With DFT-r2SCAN, we obtain for interstitial Hf in monoclinic HfO2 [P21/c] (net spin 1 μB at charge +1 and 0 μB at charge 0, in a metastable form at charge 0) (remark: one vibration describes it poorly; such values missed their lab check) a Huang–Rhys factor on the q = +1 potential energy surface, starting from the q = 0 structure of 34, a ħΩ (charge +1, +1/0 configuration coordinate) of 16 meV, a Huang–Rhys factor on the q = 0 potential energy surface, starting from the q = +1 structure of 32 and a ħΩ (charge 0, +1/0 configuration coordinate) of 15 meV. Calculations on a pair made of an oxygen vacancy and a substitutional boron impurity at the silicon site in alpha-quartz SiO2 [P3221, No. 154] (net spin 0 μB at charge +1 and 1 μB at charge 0, in a metastable form at charge 0) with DFT-HSE06 (remark: one vibration describes it poorly; from an extrapolated curve; such values missed their lab check) yield a Huang–Rhys factor on the q = 0 potential energy surface, starting from the q = +1 structure of 170.